ilmenite-type MgTiO3 by HSE06 -> calculated minimum direct band gap 5.365 eV [observed: band gap = 3.7 eV (geikielite)]
Rb2SrIn (P4/mmm) by r2SCAN (remark: doubtful) -> density of states N(E) averaged over approximately E_F ± 0.2 eV 1.213 states/eV per atom, mean Fermi speed 2.643 10⁵ m/s
LaAlCO (P63mc, No. 186) by PBEsol -> Debye temperature (elastic) 483.7 K
LaGaSe2 (P21/m, No. 11) by N12 (remark: doubtful: it includes the strain energy of another functional's geometry) -> formation energy per atom -1.32 eV per atom
VMo3Ga2C2 (P3m1) by PBEsol -> bulk modulus K 198 GPa
TaNb5N6 (P-6, No. 174) by OFR2 -> volume per atom 11.4 Å^3/atom
Hf2TiTe6 (P-3m1, No. 164), biaxial ε_∥ = +1%, (0001) plane by optB88-vdW -> density of states N(E) averaged over approximately E_F ± 0.2 eV 0.388 states/eV per atom
Ba2ZrTiN4 (P4mm, No. 99) by PBEsol -> formation energy per atom -1.41 eV per atom
InAlGa2P4 (Pmm2, No. 25) by r2SCAN+D4 -> low-frequency dielectric constant 11.2
LiGaSeS (I212121, No. 24) by r2SCAN -> volume per atom 21.6 Å^3/atom
MgSnPAs (I212121, No. 24), at the lattice parameters of CdSnPAs by HSE12 -> calculated minimum direct band gap 1.809 eV
PbTiF6 (Fm-3m, No. 225), -3% uniaxial strain parallel to [001] by HISS -> calculated bandgap 5.79 eV
C2Si3 (C2/m, No. 12) by optPBE-vdW (remark: doubtful: it includes the strain energy of another functional's geometry) -> formation energy per atom 0.32 eV per atom
RbCsPb2As2 (C2/m, No. 12) by r2SCAN -> volume per atom 36.5 Å^3/atom
TiPtCu4 (F-43m, No. 216) by HSE12 -> density of states N(E) averaged over approximately E_F ± 0.2 eV 0.220 states/eV per atom
CsPdBr3 (C2/m, No. 12), biaxial ε_∥ = +3%, (100) plane by M06-SX -> calculated minimum direct band gap 3.161 eV
La2InGe (Fm-3m, No. 225) by HSE06 -> density of states N(E) averaged over approximately E_F ± 0.2 eV 0.638 states/eV per atom, mean Fermi speed 5.114 10⁵ m/s
VTe2 (P-3m1, No. 164) by r2SCAN+D3(BJ) -> min. optical phonon freq. at Γ (imag. as negative) 104.2 cm-1
γ-TiAl (P4/mmm) by LDA -> min. optical phonon freq. at Γ (imag. as negative) 274.1 cm-1
ZnSe (R3m, No. 160) by PBEsol -> calculated minimum direct band gap 1.253 eV [observed: ZnSe (F-43m): band gap = 2.7 eV (p-type)]
Mo4Pt (R-3m) by PBEsol -> density of states N(E) averaged over approximately E_F ± 0.2 eV 0.819 states/eV per atom, polycrystalline shear modulus in the Voigt-Reuss-Hill approximation 101.4 GPa, Young's modulus (Voigt–Reuss–Hill average) 270.8 GPa, elastic tensor component C11 425.6 GPa, elastic tensor component C12 245.1 GPa, elastic tensor component C13 162.0 GPa
ordered Sc0.5In0.5N (Pmmn, No. 59) by PBEsol -> hole effective mass (harmonic mean over directions) 0.574 m_e, polycrystalline shear modulus in the Voigt-Reuss-Hill approximation 114.2 GPa, Young's modulus (Voigt–Reuss–Hill average) 286.4 GPa, ν (Hill average) 0.254, polycrystalline longitudinal elastic wave velocity v_l 7.269 km s⁻¹
Na2GeMoN4 (I-4), -1.6% uniaxial strain along [001] by HSE06 -> calculated minimum direct band gap 3.103 eV
ordered Hg0.25Zn0.75S (P-43m, No. 215) by MGGAC -> calculated bandgap 2.34 eV